compound; space group; case; functional; remark; result
rhombohedral AlInO3; R3m; (11-20) surface, t_film = 6.5 Å; HSE06@PBE; -; electron affinity 4.5 eV
trigonal Al2In2N6ScY; P3m1; -; DFT (PBEsol); -; "theoretical widest gap near the Fermi level 1.409 eV; theoretical gap between filled and empty levels 1.409 eV"
GaBAsSb; R3m; neutral As vacancy, 28-atom cell; DFT (PBE); -; "theoretical widest gap near the Fermi level 0.392 eV; theoretical gap between filled and empty levels 0.000 eV"
monoclinic AuCoSe4; P21/c; (0 1 0) surface, t_film = 12.0 Å; RPBE; -; "density of states within about 0.2 eV of the Fermi level 0.562 states/eV per atom; spin polarisation near the Fermi level -4.84 %; largest spin moment on one atom 1.116 μB"
orthorhombic Al2AsInP2; Imm2; -; SCAN; doubtful; mean electron effective mass 0.34 m_e
CuAu2; C2/c; -; DFT (PBEsol); -; density of states within about 0.2 eV of the Fermi level 0.292 states/eV per atom
ScTiN2; Pmmn; Mg substituting for Ti, 1 in 8; DFT (PBE); -; density of states within about 0.4 eV of the Fermi level 0.259 states/eV per atom
orthorhombic AsClGa2; Pmn21; -; DFT (PBEsol); -; theoretical band gap 0.9 eV
orthorhombic Ca3F8Pb; Cmmm; O dopant on a F site (next to 3 Ca, 6 F and 1 Pb), 1 of 16 replaced; HSE06@PBE; -; "theoretical widest gap near the Fermi level 3.860 eV; theoretical gap between filled and empty levels 2.014 eV; net spin moment of the cell 1 μB; largest spin moment on one atom 0.301 μB"
orthorhombic MoNbSe4; Pmma; nanosheet, layer count 2; DFT-LDA; -; work function 5.9 eV
wurtzite MgTe; -; (11-20) surface, t_film = 13.8 Å; r²SCAN+D4; -; ionization energy 6.2 eV
monoclinic GeSi3W2; Cm; Ga dopant on a Ge site, 16.7% Ga substitution; vdW-DF-cx; -; density of states within about 0.4 eV of the Fermi level 0.187 states/eV per atom
zinc-blende HgSe; F-43m; (1 1 0) surface, t_film = 17.4 Å; DFT-LDA; doubtful: it includes the strain energy of another functional's geometry; surface energy 0.3 J/m2
trigonal AlCoW; P3112; (0001) surface, t_film = 10.7 Å; DFT (PBEsol); -; theoretical band gap 0.0 eV
orthorhombic Mg3O4Zn; Cmmm; -; MACE-MPA-0 (machine-learned potential); -; formation energy -2.5 eV/atom
In3Al3Sb2PAs3; P31m; -; PET-OMat-S+D3(BJ) (machine-learned potential); -; bulk modulus 58 GPa